Computed values

r2SCAN+rVV10 with HSE06 band edges run on I-42d CuInSe2(110) on P-4m2 AlGaAs2(100) [zincblende (110)] (remark: not checked against measurements) finished: E_v(CuInSe2) - E_v(AlGaAs2) = -0.11 eV, E_c(CuInSe2) - E_c(AlGaAs2) = -1.12 eV
r2SCAN+rVV10 with HSE06 band edges run on film of wurtzite-derived Mg2PN3(100) on hexagonal BeO(0001)A finished: E_v(Mg2PN3) - E_v(BeO) = 3.25 eV, E_c(Mg2PN3) - E_c(BeO) = -1.19 eV
r2SCAN+rVV10 with HSE06 band edges run on film of cubic LaAlO3(110) on hexagonal LaSeF(10-10) finished: E_v(LaAlO3) - E_v(LaSeF) = -1.86 eV, E_c(LaAlO3) - E_c(LaSeF) = 0.56 eV
r2SCAN+rVV10 with HSE06 band edges run on Pn-3m Cu2O(111) on P-3m1 HfS2(0001) finished: E_v(Cu2O) - E_v(HfS2) = 0.88 eV, E_c(Cu2O) - E_c(HfS2) = 0.99 eV
r2SCAN+rVV10 with HSE06 band edges run on film of M'-GdTaO4(010) on orthorhombic SrGd2O4(100) (remark: 4f levels left out) finished: E_v(GdTaO4) - E_v(SrGd2O4) = -1.78 eV, E_c(GdTaO4) - E_c(SrGd2O4) = -1.27 eV
r2SCAN+rVV10 with HSE06 band edges run on film of tetragonal CaHCl(001) on orthorhombic InSbS3(001) finished: E_v(CaHCl) - E_v(InSbS3) = -0.73 eV, E_c(CaHCl) - E_c(InSbS3) = 2.04 eV
r2SCAN+rVV10 with HSE06 band edges run on I41/amd HfSiO4(100) on P63mc CdS(10-10) finished: E_v(HfSiO4) - E_v(CdS) = -2.94 eV, E_c(HfSiO4) - E_c(CdS) = 2.16 eV
r2SCAN+rVV10 with HSE06 band edges run on film of tetragonal GeO2(100) on tetragonal ThOTe(001) finished: E_v(GeO2) - E_v(ThOTe) = -3.70 eV, E_c(GeO2) - E_c(ThOTe) = -0.49 eV
HSE06 hybrid DFT run on film of cubic CuBr(110) on cubic ZnS(110) (remark: not checked against measurements) finished: E_v(CuBr) - E_v(ZnS) = 1.09 eV, E_c(CuBr) - E_c(ZnS) = -0.14 eV
r2SCAN+rVV10 with HSE06 band edges run on film of tetragonal MgSiAs2(001) on rock-salt NiO(100) finished: E_v(MgSiAs2) - E_v(NiO) = 1.33 eV, E_c(MgSiAs2) - E_c(NiO) = -1.54 eV
r2SCAN+rVV10 with HSE06 band edges run on film of cubic La2O3(110) on orthorhombic Sb2S3(100) finished: E_v(La2O3) - E_v(Sb2S3) = -1.25 eV, E_c(La2O3) - E_c(Sb2S3) = 1.88 eV
r2SCAN+rVV10 with HSE06 band edges run on film of c-BN(110) on cubic Ag3PO4(110) finished: E_v(BN) - E_v(Ag3PO4) = -1.14 eV, E_c(BN) - E_c(Ag3PO4) = 2.89 eV
r2SCAN+rVV10 with HSE06 band edges run on I-42d CuAlTe2(110) on I-42d CuInSe2(110) finished: E_v(CuAlTe2) - E_v(CuInSe2) = 0.26 eV
r2SCAN+rVV10 with HSE06 band edges run on film of fluorite CaF2(110) on cubic CdTe(110) finished: E_v(CaF2) - E_v(CdTe) = -4.54 eV, E_c(CaF2) - E_c(CdTe) = 3.66 eV
r2SCAN+rVV10 with HSE06 band edges run on film of orthorhombic Sr3P4(010) on monoclinic Pb2O3(10-2) finished: E_v(Sr3P4) - E_v(Pb2O3) = 0.70 eV, E_c(Sr3P4) - E_c(Pb2O3) = 0.22 eV
r2SCAN+rVV10 with dielectric-dependent hybrid r2SCAN band edges run on I-42d ZnSnP2(101) on I-42d ZnSiAs2(101), fit 2 (remark: not checked against measurements) finished: E_v(ZnSnP2) - E_v(ZnSiAs2) = -0.19 eV, E_c(ZnSnP2) - E_c(ZnSiAs2) = -0.18 eV